Simulation summary

Q: What does r2SCAN+rVV10 give for BiCuS2 (R-3m)?
A: The mh* (ab plane) is 1.6 mₑ and the hole effective mass along c is 0.48 mₑ.

Q: What does r2SCAN meta-GGA give for Pd2HfSb (P4/mmm)?
A: The real relative permittivity (n² − k²) at 633 nm is 6.4 and the ε2 at 633 nm is 28.

Task: estimate the r2SCAN+U result for Rb2UI5Cl (I4mm).
Answer: volume 45.5 Å^3/atom

Task: estimate the r2SCAN meta-GGA result for monoclinic OsY2NaO6 (P21/c, monoclinic).
Answer: magnetic moment 0.00 μB per atom

Task: estimate the r2SCAN+U+rVV10 result for orthorhombic CrOCl (Pmmn, orthorhombic).
Answer: valence band edge splitting ΔEv between spin channels 1.61 eV and absolute difference between majority- and minority-spin CBM energies 0.96 eV

Q: What does HSE06 hybrid DFT give for orthorhombic IrSrO4 (Pbcm, orthorhombic)?
A: The computed bandgap is 1.20 eV.

Q: What does r2SCAN meta-GGA give for cubic IrSrRa2O6 (Fm-3m, cubic)?
A: The volume is 16.2 Å^3/atom.

Task: estimate the r2SCAN meta-GGA result for tetragonal AlNi3La2Si4 (P-4m2, tetragonal) (remark: metallic, and in good metals electrons carry most of the heat).
Answer: K/μ 1.71, speed of sound (longitudinal) 6.09 km s⁻¹, vt 3.49 km s⁻¹, mean acoustic wave velocity 3.87 km s⁻¹, Debye characteristic temperature 451 K and amorphous limit of the lattice thermal conductivity 1.1 W/mK

Task: estimate the r2SCAN+rVV10 result for In2GaBr3 (Immm).
Answer: NN Ga–Br separation 3.09 Å and NN In–Br separation 3.22 Å

Task: estimate the r2SCAN meta-GGA result for triclinic K2Na2P4O12·2H2O (P-1, triclinic).
Answer: elastic tensor component C45 0.5 GPa, elastic tensor component C46 1.5 GPa and elastic tensor component C56 0.1 GPa

Q: What does r2SCAN+rVV10 shifted to the HSE06 gap give for PuCl4 (P2/c)?
A: The n∞ is 1.91, the clamped-ion dielectric permittivity ε(∞) is 3.66, the refractive index at 589 nm is 2.03, the long-wavelength birefringence is 0.173, the Δn(589 nm) is 0.244 and the direct optical absorption onset E_onset at 1 μm⁻¹ is 2.55 eV.

Task: estimate the r2SCAN meta-GGA result for NiAlCr4S8 (F-43m).
Answer: rigidity modulus 49.1 GPa, Young modulus 126 GPa, negative ratio of transverse to axial strain 0.28, density ρ 3.78 g/cm³, B 95.1 GPa and Ranganathan–Ostoja-Starzewski anisotropy index 0.02